Q: What does r²SCAN give for Co3Ge (Fm-3m)?
A: The reflectance trough wavelength is 460 nm and the reflectance at the dip is 40 %.